DFT results

When Ni substituting for Co in HfCo2 in Fd-3m (1 in 16) is calculated with DFT (PBEsol), the unit-cell parameter a is 6.766 Å, the average of the 6 shortest interatomic distances from the doping site is 2.402 Å and the relative variation of the volume per atom is 0.405 %.
We ran r2SCAN meta-GGA on ordered InAs₀.₅Sb₀.₅ in I-42d and found that its unit-cell parameter a is 6.348 Å and its cell length c is 12.60 Å.
When a Zr atom occupying a Hf lattice site in Co₄Hf₂ScSi₄ in C2/m (1 in 6) is calculated with r2SCAN meta-GGA, the unit-cell parameter a is 7.458 Å, the unit-cell parameter b is 12.54 Å, the cell length c is 3.757 Å, the average of the 12 shortest interatomic distances from the doping site is 2.765 Å and the relative variation of the volume per atom is 0.265 %.
When a Fe atom occupying an Al lattice site (6-fold site) in sillimanite (Al₂SiO₅) in Pnma (1 in 8) is calculated with HSE06 hybrid DFT, the unit-cell parameter a is 7.752 Å, the unit-cell parameter b is 5.800 Å, the cell length c is 7.543 Å, the average of the 6 shortest interatomic distances from the doping site is 2.003 Å and the relative variation of the volume per atom is 2.038 %.
We ran DFT (PBEsol) on an Al atom occupying a Co lattice site in Co₂RhHf₃ in P4/mmm (1 in 8) and found that its unit-cell parameter a is 3.147 Å, its cell length c is 9.684 Å, its average of the 8 shortest interatomic distances from the doping site is 2.774 Å and its relative variation of the volume per atom is 1.915 %.
When Hf2ZrTiS8 in Pm is calculated with HSE06+D3, the unit-cell parameter a is 8.586 Å, the unit-cell parameter b is 3.576 Å, the cell length c is 8.619 Å, the ρ_calc is 4.725 g/cm³, the mean nearest-neighbor separation is 2.485 Å and the lattice angle β of the conventional cell is 91.98 degrees.
When Ga substituting for Si in Ag3SiF7 in Cm (1 in 4) is calculated with DFT (PBEsol), the unit-cell parameter a is 8.494 Å, the unit-cell parameter b is 7.133 Å, the cell length c is 5.745 Å, the average of the 6 shortest interatomic distances from the doping site is 1.910 Å and the relative variation of the volume per atom is -1.224 %.
We ran r2SCAN meta-GGA on P substituting for N in YWN3 in R3c (1 in 24) and found that its unit-cell parameter a is 5.577 Å, its cell length c is 13.99 Å, its mean dopant–nearest-neighbour distance is 2.293 Å and its relative variation of the volume per atom is 4.806 %.
We ran r2SCAN meta-GGA on Ru3Pt2CuAl2 in P4/mmm and found that its unit-cell parameter a is 2.816 Å, its cell length c is 13.90 Å, its ρ_calc is 12.22 g/cm³, its mean nearest-neighbor separation is 2.607 Å and its mean Cu–neighbor distance (12 nearest neighbors) is 2.652 Å.
We ran r2SCAN meta-GGA on a Ga atom occupying a Pb lattice site in cotunnite (PbCl₂) in Pnma (1 in 8) and found that its unit-cell parameter a is 7.775 Å, its unit-cell parameter b is 4.476 Å, its cell length c is 9.173 Å, its average of the 7 shortest interatomic distances from the doping site is 2.914 Å and its relative variation of the volume per atom is -0.370 %.
We ran HSE06 hybrid DFT on GaAl2PSb2 in Cm and found that its unit-cell parameter a is 13.88 Å, its unit-cell parameter b is 4.188 Å, its cell length c is 5.914 Å, its ρ_calc is 4.248 g/cm³, its mean nearest-neighbor separation is 2.474 Å and its lattice angle β of the conventional cell is 115.2 degrees.
We ran HSE06 hybrid DFT on a Sr atom occupying a Ba lattice site (site 1 of 3) in In₄Ba₅S₇Te₄ in Imm2 (10% Sr) and found that its unit-cell parameter a is 4.381 Å, its unit-cell parameter b is 39.44 Å, its cell length c is 7.396 Å, its average of the 6 shortest interatomic distances from the doping site is 3.157 Å and its relative variation of the volume per atom is -0.890 %.
In experiments on Zr2S3 (phase not stated), the density is 4.29 g/cm³. When Zr2S3 in R-3 is calculated with r2SCAN meta-GGA, the unit-cell parameter a is 6.270 Å, the cell length c is 18.59 Å, the ρ_calc is 4.386 g/cm³, the mean nearest-neighbor separation is 2.594 Å and the shortest interatomic contact is 2.591 Å.
We ran r2SCAN meta-GGA on AgHf in P4/nmm and found that its unit-cell parameter a is 3.421 Å, its cell length c is 6.602 Å, its ρ_calc is 12.31 g/cm³, its mean nearest-neighbor separation is 2.880 Å and its shortest interatomic contact is 2.853 Å.
We ran r2SCAN meta-GGA on a P atom occupying a N lattice site in AlMo₂N in P6₃/mmc (12.5% P) and found that its unit-cell parameter a is 2.861 Å, its cell length c is 14.76 Å, its average of the 6 shortest interatomic distances from the doping site is 2.307 Å and its relative variation of the volume per atom is 2.590 %.
When CuRuSr₂O₆ in I4/m is calculated with DFT (PBEsol), the unit-cell parameter a is 5.245 Å, the cell length c is 8.644 Å, the ρ_calc is 6.086 g/cm³, the mean nearest-neighbor separation is 2.047 Å and the shortest interatomic contact is 1.904 Å.
We ran r2SCAN meta-GGA on an Ir atom occupying a Sn lattice site in kesterite-type SnZnCu₂S₄ (1 in 4) and found that its unit-cell parameter a is 5.397 Å, its cell length c is 10.66 Å, its average of the 4 shortest interatomic distances from the doping site is 2.280 Å and its relative variation of the volume per atom is -2.151 %.
We ran r2SCAN meta-GGA on a Cd atom occupying a Pb lattice site (8-fold site) in Pb₄Th₅ in P6₃/mcm (1 in 16) and found that its unit-cell parameter a is 9.808 Å, its cell length c is 6.643 Å, its average of the 8 shortest interatomic distances from the doping site is 3.234 Å and its relative variation of the volume per atom is -0.535 %.
We ran r2SCAN meta-GGA on Sr2Zn4Ga3Ge in C222 and found that its unit-cell parameter a is 6.140 Å, its unit-cell parameter b is 6.141 Å and its cell length c is 10.75 Å.
When GaPdNb₆ in Pm-3 is calculated with r2SCAN meta-GGA, the unit-cell parameter a is 5.167 Å.
When Sn₂Si₄C₅Ge in P2 is calculated with HSE06 hybrid DFT, the unit-cell parameter a is 4.766 Å, the unit-cell parameter b is 4.767 Å and the cell length c is 7.405 Å.
We ran r2SCAN meta-GGA on W₂Ti in Fd-3m and found that its unit-cell parameter a is 7.448 Å.
When GaYF₆ in Fm-3m is calculated with r2SCAN meta-GGA, the unit-cell parameter a is 8.111 Å.
Experimentally, CdSe (P63mc) has a = 6.05 Å. We ran r2SCAN meta-GGA on wurtzite CdSe and found that its unit-cell parameter a is 4.343 Å and its cell length c is 7.084 Å.
We ran r2SCAN meta-GGA on a Te atom occupying a P lattice site in chalcopyrite ZnGeP₂ in I-42d (1 in 16) and found that its unit-cell parameter a is 5.500 Å, its cell length c is 10.82 Å, its average of the 4 shortest interatomic distances from the doping site is 2.642 Å and its relative variation of the volume per atom is 2.764 %.
We ran r2SCAN meta-GGA on Ti substituting for Zr in ZrTaV2Ge2 in P4mm (1 in 4) and found that its unit-cell parameter a is 3.626 Å, its cell length c is 7.175 Å, its average of the 5 shortest interatomic distances from the doping site is 2.649 Å and its relative variation of the volume per atom is -1.398 %.
When Al₄PtRh₃ in Pmmm is calculated with r2SCAN meta-GGA (remark: doubtful: the k-mesh, or the interpolation on it, may be too coarse), the unit-cell parameter a is 3.205 Å, the unit-cell parameter b is 4.108 Å and the cell length c is 8.219 Å.
When a Hg atom occupying a Ga lattice site (site 2 of 5) in Ga₅Rh₃ in P-1 (1 in 20) is calculated with r2SCAN meta-GGA, the unit-cell parameter a is 5.021 Å, the unit-cell parameter b is 6.644 Å, the cell length c is 7.926 Å, the average of the 7 shortest interatomic distances from the doping site is 2.713 Å and the relative variation of the volume per atom is 1.693 %.
When a W atom occupying a Zr lattice site in Pd₇ZrAs₂ in I4/mmm (1 in 5) is calculated with r2SCAN meta-GGA, the unit-cell parameter a is 4.036 Å, the cell length c is 20.16 Å, the average of the 12 shortest interatomic distances from the doping site is 2.775 Å and the relative variation of the volume per atom is -0.486 %.
When a Ge atom occupying a Mg lattice site in AlB2-type MgB₂ in P6/mmm (1 in 8) is calculated with r2SCAN meta-GGA, the unit-cell parameter a is 3.066 Å, the cell length c is 3.513 Å, the average of the 12 shortest interatomic distances from the doping site is 2.503 Å and the relative variation of the volume per atom is -0.115 %.
When MgCaBaTe₃ in Cmcm is calculated with HSE06 hybrid DFT, the unit-cell parameter a is 4.613 Å, the unit-cell parameter b is 15.31 Å and the cell length c is 11.86 Å.
We ran r2SCAN meta-GGA on ScNi2P2 in I4/mmm and found that its unit-cell parameter a is 3.735 Å and its cell length c is 9.247 Å.